Computed values

Crystal, Symmetry, Case, Functional, Result
MgLa₂CBi, "P4/mmm, tetragonal", "Cd substitutional on Mg, substituted fraction x = 1/6", DFT (PBEsol), energy of substitution 0.37 eV
Cu₂MnGeS₄, "I-42m, tetragonal", "Cd substitutional on Cu, substituted fraction x = 1/8", r2SCAN meta-GGA, energy of substitution 0.51 eV
HfZr2Ni4Ge2Si2, Immm, -, r2SCAN meta-GGA, density of states within about 0.4 eV of the Fermi energy 0.374 states/eV per atom; Hill shear modulus 108.4 GPa; aggregate Young's modulus Y (VRH) 269.4 GPa; Zr₃Ni₄Ge₂Si₂–Hf₃Ni₄Ge₂Si₂ mixing energy (Immm endmembers as reference) 13.84 meV/atom; ν (Hill average) 0.242; v_L (polycrystal) 6.185 km s⁻¹
cadmium(II) iodide, -, "neutral I vacancy in a sheet, I-rich environment, 36 atoms per supercell", r2SCAN meta-GGA, defect formation energy 2.99 eV